{"compound": "Ba5Ga4Se10", "space_group": "Fmm2", "method": "r2SCAN+rVV10", "mean Bader charge on barium atoms [e]": 1.47, "mean Bader charge on gallium atoms [e]": 0.90, "mean Bader charge on selenium atoms [e]": -1.10}
{"compound": "FrIn3Cl8", "space_group": "P-3m1", "method": "r2SCAN+rVV10", "hull distance [meV per atom]": 123, "mass density [g/cm³]": 2.81, "formation energy with SOC [eV per atom]": -1.440}
{"compound": "Mg2Ag3Sn", "space_group": "P2/m", "method": "DFT-r2SCAN", "interband part of Im ε(ω) at a photon energy of 3 eV": 9.7, "interband part of Im ε(ω) at a photon energy of 5 eV": 2.1}
{"compound": "Sr3Ga3Si", "space_group": "C2/m", "method": "DFT-r2SCAN", "maximum ρλ over the transport axes [×10⁻¹⁶ Ω m²]": 133}
{"compound": "CuTi(PO4)2", "space_group": "P1", "method": "DFT-HSE06", "calculated minimum direct energy gap [eV]": 2.02}
{"compound": "NiPtGe2", "space_group": "Pmc21", "method": "DFT-r2SCAN", "reflectivity for light of wavelength 450 nm [%]": 48, "reflectivity for light of wavelength 550 nm [%]": 54, "reflectivity for light of wavelength 633 nm [%]": 56, "reflectivity for light of wavelength 650 nm [%]": 55}
{"compound": "C9H16N2O4S", "space_group": "P21", "method": "r2SCAN+rVV10", "electric field gradient V_zz at S [×10²¹ V/m²]": -3.63, "asymmetry parameter of the electric field gradient at S": 0.26, "magnitude of the S quadrupole coupling constant [MHz]": 6.08, "highest NQR transition frequency for S [MHz]": 3.08}
{"compound": "Ni3In", "space_group": "Pm-3m", "method": "DFT-r2SCAN", "mean Bader charge on nickel atoms [e]": -0.18, "mean Bader charge on indium atoms [e]": 0.54}
{"compound": "K3TaSe4", "space_group": "Pnma", "method": "r2SCAN+rVV10", "per-atom electron population of the occupied K(3p) states": 6.0, "band center ε_3p − E_VBM of occupied K states [eV]": -13.28, "per-atom electron population of the occupied Ta(5d) states": 3.7, "per-atom electron population of the occupied Se(4p) states": 4.8, "band center ε_4p − E_VBM of occupied Se states [eV]": -1.56}
{"compound": "RhZnGa", "space_group": "Pmmm", "method": "DFT-r2SCAN", "interband part of Im ε(ω) at a photon energy of 3 eV": 4.9, "interband part of Im ε(ω) at a photon energy of 5 eV": 9.5}
{"compound": "InGaGeF6", "space_group": "P3m1", "method": "r2SCAN+rVV10", "band-gap shift per unit pressure [meV/GPa]": -487, "calculated slope of E_g versus the natural logarithm of volume [eV]": 4.46, "calculated a_V (lowest direct gap) [eV]": 3.74, "B [GPa]": 9.1}
{"compound": "Cs2Au2SnS4", "space_group": "Fddd", "method": "r2SCAN+rVV10", "shear modulus [GPa]": 8.9, "Young's modulus [GPa]": 23.1, "Poisson's ratio σ": 0.30, "mass density [g/cm³]": 5.66, "B [GPa]": 18.9, "universal anisotropy index A^U": 1.2}